{"compound": "gas-phase dissociative electron attachment e⁻ + SiH3(CH2SiMe3) → SiH2(CH2SiMe3) + H⁻", "method": "B2GP-PLYP-D3(BJ)//ωB97X-D3(BJ)", "remark": "not checked against measurements", "thermodynamic energy threshold E_thr at 0 K [eV]": 3.30}
{"compound": "tetragonal (P42/nmc) ZrO2 with Sr on 6.25% of the cation sites and compensating vacancies on 3.12% of the O sites", "system": "clamped to the polar phase's (111) plane at +2% biaxial strain, in its own lowest orientation, one quasi-random Zr30Sr2O62 cell", "method": "r2SCAN", "remark": "not checked against measurements; the tetragonal cell is distorted, and is tetragonal only on average", "smallest pseudocubic lattice constant [Å]": 5.155, "intermediate pseudocubic lattice constant [Å]": 5.176, "longest pseudocubic lattice constant [Å]": 5.277}
{"compound": "dissociation step *CNH → *NH + *C on the (0001) facet of Co", "method": "harmonic transition-state theory on optB88-vdW//rev-vdW-DF2", "remark": "the same calculation in rev-vdW-DF2 missed its lab check on barriers", "log10(k_1/s⁻¹), forward step, T = 200 °C": -1.6, "log10(k_1/s⁻¹), forward step, T = 300 °C": 0.7, "log10(k_1/s⁻¹), forward step, T = 400 °C": 2.3, "log10 k_b (s⁻¹ per site, unit coverages) at 300 °C": 0.3}
{"compound": "the gas-phase dissociative electron attachment e⁻ + Co(O)H2 → CoH2⁻ + O", "method": "B2GP-PLYP-D3(BJ)//ωB97X-D3(BJ)", "remark": "not checked against measurements; the double hybrid and the other functionals disagree; spin-contaminated; a species has a lower, rearranged form; the neutral has a lower form", "thermodynamic energy threshold E_thr at 0 K [eV]": 0.34}
{"compound": "substitutional As on one Si site 1.5 Å below the Si-terminated IrSi(011) surface", "system": "b < a < c setting", "method": "rev-vdW-DF2", "remark": "this method missed its lab check on pure metals; reference state: a whole plane shifted sideways, so it may depend on the slab's size", "E_seg (vs. equivalent site 4.5 Å deep, negative when this site is preferred) [eV]": -0.01}
{"compound": "silicon", "system": "substitutional W atom, Δμ_i = 0 for all elements, relative to the elemental phases", "method": "rev-vdW-DF2 with HSE06 band edges", "remark": "not checked against measurements", "defect formation energy at mid-gap [eV]": 3.80, "preferred defect charge q with the electron chemical potential at mid-gap [e]": 0.00}
{"compound": "an O vacancy with added H near the interface of HfO2 on Si(001)", "system": "0.3 Å into the amorphous HfO2 from interface 1, the upper (001) face of Si against HfO2", "method": "HSE06", "remark": "one site in one model; the passivant doesn't stay bonded at the defect; the defect moves or rebonds away from this site; this method missed its lab check", "29Si isotropic hyperfine interaction at the main spin-bearing atom, charge state +2 [MHz]": -206.3}
{"compound": "excess In atom in a SiC:H dielectric with 42% H", "system": "average of the lowest-energy sites of the cells", "method": "HSE06 on r2SCAN geometries", "remark": "not checked against measurements; the glass is a bond-switching model", "(+/0) CTL above the VBM [eV]": 1.99}
{"compound": "O-vacancy defect in low-density a-InGaZnO4 (4.75 g cm⁻³)", "system": "sample #8 (168 atoms), Fermi level at the CBM, relative to ½O2", "method": "HSE06 (relaxed in HSE06)", "remark": "a learned potential made the glass; not checked against measurements; corrected for the glass's own relaxation", "defect formation energy at the lowest-energy site, q = +2 [eV]": 2.74}
{"compound": "thiophene adsorbed on amorphous SiO2 with 4.1 F per nm²", "system": "intact molecule, surface coverage 0.69 nm^-2", "method": "r2SCAN+rVV10", "remark": "one small patch, and a learned potential made the glass; the surface is metastable, as it has a lower form", "adsorbate charge state from Bader charge analysis (net charge, electron gain negative) [e]": 0.04, "adsorbate-induced shift of the vacuum level [eV]": -0.07}
{"compound": "free-standing ZrO2 slab (parent phase: monoclinic P21/c, orientation: (-111), cation layers: 5)", "system": "adsorbate density 2 H2O/44 Å² on each face", "method": "PBEsol on r2SCAN+rVV10 geometries", "remark": "not checked against measurements", "energy with respect to the bulk monoclinic (P21/c) phase and isolated H2O at 0 K [meV per cation]": 46.6}
{"compound": "the aqueous cleavage of the Si-Sn bond of SiH3-SnH3 (a cluster model of SiGeSn) by F⁻", "system": "3 further explicit waters, etchant at 1 mol/L, associative path", "method": "PBE0-D3(BJ)/SMD//B3LYP-D4", "remark": "this method missed its lab check", "ΔG of the reactant complex vs. separated reactants (25 °C) [kJ mol⁻¹]": 30.6, "free energy of the Si–F bond-forming transition state TS1 relative to the isolated reactants at 25 °C [kJ mol⁻¹]": 59.7, "ΔG of the first intermediate (adduct) vs. separated reactants at 25 °C [kJ mol⁻¹]": 33.2, "free energy of intermediate 2, with the bond cleaved and a new group on the centre, relative to the isolated reactants at 25 °C [kJ mol⁻¹]": 29.8, "ΔG(isolated reactants → IM3) at 25 °C (bond broken and new group on the center in IM3) [kJ mol⁻¹]": 29.7, "free energy of the H-transfer transition state TS4 relative to the isolated reactants at 25 °C [kJ mol⁻¹]": 65.4}
{"compound": "aluminum nitride", "system": "H at the N position, charge +2, defect conc. 1E20 cm-3, w/o free-carrier scattering", "method": "HSE06 (partly with r2SCAN force constants) + T-matrix and Boltzmann transport", "remark": "the same calculation in r2SCAN missed its lab check on dopants that give free carriers; the defect's scattering is probably a little low", "average phonon-defect scattering rate at 2 THz [ns⁻¹]": 0.50, "average phonon-defect scattering rate at 3 THz [ns⁻¹]": 3.7, "average phonon-defect scattering rate at 4 THz [ns⁻¹]": 85, "average phonon-defect scattering rate at 6 THz [ns⁻¹]": 160, "average phonon-defect scattering rate at 8 THz [ns⁻¹]": 130, "average phonon-defect scattering rate at 12 THz [ns⁻¹]": 120}
{"compound": "zinc-blende Si0.5Ge0.5", "space_group": "F-43m, no. 216", "system": "N at the Si position, chemically ordered alloy, most stable configuration at every charge state", "method": "r2SCAN", "remark": "the same atoms are lower as another defect; not checked against measurements", "(0/-) CTL above the VBM [eV]": 0.64, "pressure coefficient of the (0/-1) transition level relative to the valence band maximum [meV/GPa]": 18, "pressure dependence of the (0/-1) level depth below E_C, d(E_C − E_T)/dP [meV/GPa]": -36}
{"compound": "one titanium atom incorporated on the tantalum sublattice of TaSi2 at 0.8 Å below the silicon-terminated (10-12) face", "method": "RPBE on rescaled rev-vdW-DF2 geometries", "remark": "the same calculation in rev-vdW-DF2 missed its lab check on pure metals", "reaction energy ΔE for host + Ti(s) → Ti-substituted host + Ta(s) [eV]": -0.29, "E_seg (vs. equivalent site 4.2 Å deep, negative when this site is preferred) [eV]": -0.13}
{"compound": "Al2O3-covered GaN(0001)", "system": "O atom (bonded to 3 Al at 1.77 to 1.84 Å; 3.3 Å into the amorphous Al2O3 from the interface at the N face (000-1) of GaN) in a stack", "method": "PBEsol ΔSCF on HSE06 geometries", "remark": "atoms' shifts narrowly missed their lab check; one small model of the interface; the glass has partly ordered", "O 1s chemical shift from the average binding energy in the bulk-like region of the amorphous Al2O3 [eV]": -0.35, "initial-state contribution to the O 1s core-level shift relative to the mean line inside the amorphous Al2O3 [eV]": -0.36, "final-state (relaxation) component of the O 1s chemical shift referenced to the mean peak position inside the amorphous Al2O3 [eV]": 0.01}